Computed values

A (110)-oriented surface of Ti2FeCoSb2 in No. 122 (4.1 Å slab) was studied in PBEsol+DMFT, where its largest lasting magnetic moment of any d shell in the paramagnetic regime equals 0.750 μB, its largest instantaneous d-electron local moment equals 1.791 μB and its mass enhancement factor equals 1.882.

PtAuAg2 in P-6m2 was studied in MACE-MPA-0 (machine-learned potential), where its lowest optical-branch frequency at the BZ center (negative for an imaginary mode) equals 34.16 1/cm.